First-principles data

| Compound | System | Functional | Remark | E_a from the adsorbed state [eV] | Backward reaction barrier [eV] | Maximum energy climb along the reaction path, from any state to a later one [eV] |
|---|---|---|---|---|---|---|
| amorphous SiO2 surface with an F coverage of 4.1 nm⁻² | etch step (*O)2SiF2 + Cl(g) → (*O)SiClF2 + *O• (Cl• breaking the Si-O back bond, from the Si side), at a site where one Si atom starts bonded to F at 1.56, F at 1.58, O at 1.60, O at 1.61 Å, 1.45 nm² cell | HSE06-D3(BJ)//r2SCAN+rVV10 | this method missed its lab check on barriers; a lower path may exist; one patch of a glass that a learned potential made; one site of one small amorphous model; semilocal DFT tends to lower or remove radicals' barriers; the surface is metastable, as it has a lower form | 1.82 | 0.45 | 1.82 |